At the PBE level, Gd1 N2 Sc1 in #166 shows a maximum local moment m_max of 6.82 Bohr magnetons, a magnetization of 1.52 T, a Fermi-level spin polarization magnitude of 88 % and an energetic preference for ferromagnetism over the lowest-lying alternative ordering of 1 meV per magnetic atom.